First-principles data

Q: What does PBEsol give for In3Cu3Ag [I4mm]?
A: The theoretical density is 8.996 g/cc and the mean distance to the closest neighbouring atom is 2.685 Å.

Q: What does r2SCAN give for Sn2IrLiO6 [R3]?
A: The theoretical density is 7.833 g/cc, the mean distance to the closest neighbouring atom is 2.032 Å, the lattice constant a is 5.271 Å and the avg. NN distance at the Sn site (6 neighbors) is 2.093 Å.

Task: estimate the HSE06+D3 result for SiH3Cl [Cmc21].
Answer: theoretical density 1.305 g/cc, mean distance to the closest neighbouring atom 1.594 Å, lattice constant a 7.151 Å, lattice parameter b 5.620 Å, c lattice constant 8.431 Å and avg. NN distance at the Si site (3 neighbors) 1.474 Å

Q: What does PBEsol give for NdYIn2Al4 [P4/mmm]?
A: The theoretical density is 5.686 g/cc, the mean distance to the closest neighbouring atom is 3.077 Å, the lattice constant a is 4.401 Å, the c lattice constant is 8.605 Å and the avg. NN distance at the Nd site (12 neighbors) is 3.090 Å.

Q: What does r2SCAN give for Zn2Cd4S3Se3 [C2/m]?
A: The theoretical density is 6.178 g/cc, the mean distance to the closest neighbouring atom is 2.648 Å, the lattice constant a is 20.15 Å, the lattice parameter b is 3.810 Å, the c lattice constant is 6.788 Å and the conventional-cell β is 109.6 degrees.

Task: estimate the PBEsol result for Ir3Mn [Pm-3m].
Answer: theoretical density 19.48 g/cc, mean distance to the closest neighbouring atom 2.670 Å, lattice constant a 3.776 Å and avg. NN distance at the Mn site (12 neighbors) 2.670 Å

Task: estimate the r2SCAN result for alpha-ThSi2-type LaSi2.
Answer: theoretical density 4.945 g/cc, mean distance to the closest neighbouring atom 2.605 Å, lattice constant a 4.371 Å, c lattice constant 13.72 Å and avg. NN distance at the La site (12 neighbors) 3.251 Å
As measured, LaSi2 (I41/amd) has a density of 5.14 g/cm³ (tetragonal, theoretical density) and a = 4.28 Å (ThSi2 type).

Task: estimate the r2SCAN result for Cu8Co [I4/mmm].
Answer: theoretical density 9.090 g/cc, mean distance to the closest neighbouring atom 2.532 Å, lattice constant a 7.597 Å, c lattice constant 3.591 Å and avg. NN distance at the Co site (12 neighbors) 2.535 Å